## NbTiN [P4/nmm], on the lattice of NbCrN
r²SCAN results
average nearest-neighbour interatomic distance: 2.105 Å
average Ti-site bond length (first coordination sphere): 2.085 Å

## Sr₂TaNO₃ [Immm], +3% biaxial strain in the (001) plane, other dimensions held
HSE06 results
average nearest-neighbour interatomic distance: 2.170 Å
shortest center-to-vertex distance in the N coordination polyhedron: 2.087 Å
largest N–ligand distance in the first coordination shell: 2.087 Å

## ordered Sc₃Te₀.₅Se₀.₅ [Amm2], +3% biaxial strain in the (001) plane, other dimensions held
r²SCAN results
average nearest-neighbour interatomic distance: 2.900 Å
shortest center-to-vertex distance in the Sc coordination polyhedron: 2.828 Å
largest Sc–ligand distance in the first coordination shell: 3.471 Å

## Sc₂Se₃ [Fddd], +2% biaxial strain in the (001) plane, other dimensions held
HSE06 results
average nearest-neighbour interatomic distance: 2.693 Å
shortest center-to-vertex distance in the Se coordination polyhedron: 2.693 Å
largest Se–ligand distance in the first coordination shell: 2.775 Å

## Ni₃Co₃Ga₂ [Pmmm], +3.6% biaxial strain in the (001) plane, other dimensions held
PBEsol results
average nearest-neighbour interatomic distance: 2.503 Å
shortest center-to-vertex distance in the Ga coordination polyhedron: 2.504 Å
largest Ga–ligand distance in the first coordination shell: 2.592 Å

## NaGaSe2 [Ibam], on the lattice of AgGaSe2
r²SCAN+D3(BJ) results
average nearest-neighbour interatomic distance: 2.518 Å
average distance from the Na site to its 8 nearest neighbors: 2.989 Å

## Pd₇Ni₂Sn₂Sb [P3̄m1], on the lattice of Cu7Ni2Sn2Sb
PBEsol results
average nearest-neighbour interatomic distance: 2.574 Å
average Pd-site bond length (first coordination sphere): 2.725 Å

## Pd₈InSn₂ [C2/m], on the lattice of Au8InSn2
PBEsol results
average nearest-neighbour interatomic distance: 2.766 Å
average distance from the Pd site to its 12 nearest neighbors: 2.995 Å

## Gd₂CN₂O₂ [P3̄m1], on the lattice of Ho2CN2O2
PBEsol results
average nearest-neighbour interatomic distance: 1.795 Å
average distance from the Gd site to its 7 nearest neighbors: 2.358 Å

## NbNi2Rh3Al2 [P3m1], on the lattice of NbNi2Cu3Al2
r²SCAN results
average nearest-neighbour interatomic distance: 2.405 Å
average Rh-site bond length (first coordination sphere): 2.610 Å

## LaInH₆ [R3̄m], on the lattice of LaRhH6
r²SCAN results
average nearest-neighbour interatomic distance: 1.934 Å
average distance from the In site to its 6 nearest neighbors: 1.850 Å

## Rh₈Au [I4/mmm], -3% biaxial strain in the (001) plane, other dimensions held
r²SCAN results
average nearest-neighbour interatomic distance: 2.597 Å
shortest center-to-vertex distance in the Au coordination polyhedron: 2.671 Å
largest Au–ligand distance in the first coordination shell: 2.710 Å